{"formula": "monoclinic AgKAsCl6", "sg": "C2", "xc": "PBEsol", "remark": "without LO-TO splitting", "highest optical phonon frequency at Γ [cm⁻¹]": 285}
{"formula": "rhombohedral CSi3", "sg": "R3m", "xc": "rSCAN", "N(E) within ~0.2 eV of EF [states/eV per atom]": 0.155, "avg. Fermi velocity vF [10⁵ m/s]": 6.618}
{"formula": "tetragonal Ga5NiLa", "sg": "P4/mmm", "xc": "PBEsol", "remark": "without LO-TO splitting", "highest optical phonon frequency at Γ [cm⁻¹]": 220}
{"formula": "cubic CoIrZrMg", "sg": "F-43m", "case": "+3% biaxial strain in the (110) plane, other dimensions held", "xc": "PBEsol", "lowest q = 0 optical phonon frequency ν_opt (minus sign if imaginary) [cm⁻¹]": 144.6}
{"formula": "rhombohedral cadmium aluminum sulfide", "sg": "R-3m", "case": "on the lattice of MgAl2S4", "xc": "r²SCAN+D3(BJ)", "mean nearest-neighbour distance [angstrom]": 2.260, "mean bond length between the Cd site and its 6 nearest neighbours [angstrom]": 2.603}
{"formula": "orthorhombic LiNaK2SSe", "sg": "Pmm2", "xc": "r2SCAN", "average high-frequency dielectric constant": 3.459, "direction-averaged n(0)": 1.860}
{"formula": "tetragonal Zn2MgSe3", "sg": "P-4m2", "xc": "BEEF-vdW", "effective mass of electrons [m₀]": 0.13}
{"formula": "tetragonal In4AgNi", "sg": "P4/mmm", "case": "at 6 GPa", "xc": "r2SCAN", "volume [Å3/atom]": 20.2}
{"formula": "rhombohedral In2SrP2", "sg": "R-3m", "xc": "LDA", "remark": "doubtful: the gap is so narrow that the bands may be inverted", "hole conductivity effective mass (directional harmonic mean) [m₀]": 0.072}
{"formula": "hexagonal SnAgBa", "sg": "P6_3/mmc", "xc": "MACE-MPA-0 (machine-learned potential)", "bulk modulus B0 [GPa]": 24}
{"formula": "monoclinic Mg4STe3", "sg": "Cm", "case": "-1% biaxial strain in the (001) plane", "xc": "HSE06", "calculated lowest direct bandgap [eV]": 2.795}
{"formula": "hexagonal mercury oxide", "case": "+4.5% biaxial strain in the (11-20) plane", "xc": "rVV10", "remark": "without LO-TO splitting", "highest optical phonon frequency at Γ [cm⁻¹]": 533}
{"formula": "AgAlTe2", "sg": "R-3m", "xc": "r²SCAN+D3(BJ)-ATM", "lowest q = 0 optical phonon frequency ν_opt (minus sign if imaginary) [cm⁻¹]": 39.01, "average high-frequency dielectric constant": 8.443, "direction-averaged n(0)": 2.906}
{"formula": "Nb3VP4", "sg": "P3m1", "xc": "LDA", "volume [Å3/atom]": 14.9}
{"formula": "TiNiCo4", "sg": "F-43m", "xc": "RPA@PBEsol", "remark": "doubtful: it includes the strain energy of another functional's geometry", "enthalpy of formation [eV per atom]": -0.07}
{"formula": "tetragonal ZrLi4S4", "sg": "I-42m", "xc": "r2SCAN", "effective mass of electrons [m₀]": 0.77}